Task: estimate the r2SCAN meta-GGA result for an In atom (neighbours O at 2.13, 2.13, 2.20 and 2.30 Å; H at 1.72 Å; nearest metal Zn at 3.19 Å; 1.72 Å from the defect) at interstitial H (charge -1; as H on metal; nearest metals In at 1.7 Å, Zn at 3.0 Å, Ga at 3.2 Å, Zn at 3.4 Å and Zn at 3.5 Å) in amorphous InGaZnO₄ quenched at 270 K/ps (remark: not checked against measurements; a learned potential made the glass; usually not the lowest form at this charge; without the cell's charged background, about 0.2 eV higher per unit of positive charge; with the core hole its sign may differ).
Answer: In 1s XPS binding energy shift (initial-state approximation) referenced to the mean of all In sites in the defect-free film -0.01 eV and ΔE_B(In 1s, initial state) with respect to the same site in the defect-free cell -0.56 eV

Task: estimate the r²SCAN+rVV10 result for CF₃COOH adsorbed on α-cristobalite SiO₂(101) with 2.4 –OSi(CH3)3 and 2.4 –OH per nm² (coverage 0.61 per nm², intact) (remark: distant slab atoms move, so it may depend on the cell's size; one of several forms of this termination; at best metastable, as a reacted form is lower in r2SCAN+rVV10).
Answer: shortest hydrogen bond (O-H···O), adsorbate H to acceptor 1.63 Å, maximum change in O–H bond length upon adsorption 0.035 Å, maximum change in C–O bond length upon adsorption -0.030 Å and maximum change in C–F bond length upon adsorption 0.012 Å